Within rVV10, monoclinic PdTeO3 (space group P21/m, No. 11) is found to have a conduction-band effective mass of 0.71 m0.